Calculated properties

| crystal | symmetry | system | theory | remark | result |
|---|---|---|---|---|---|
| monoclinic AuKO₂ | #12 | - | SevenNet-0+D3(BJ) (machine-learned potential) | without LO-TO splitting | top zone-centre optical mode 543 1/cm |
| tetragonal AgCu₂InS₄ | #121 | - | PET-OMat-S (machine-learned potential) | - | G_VRH 15.39 GPa; E_VRH 42.92 GPa; c11 79.24 GPa; c12 62.85 GPa; c13 62.59 GPa; c33 76.59 GPa |
| rhombohedral GaIn₄P₂Sb₃ | #160 | ε_biax = +2.4% in the (0001) plane | PBEsol | - | E_strained − E_unstrained 10.70 meV per atom; mean in-plane stress (negative in compression) 2.321 GPa |
| tetragonal BaPb₂SnTe₄ | #123 | - | HSE06 | - | formation energy -0.8 eV atom⁻¹ |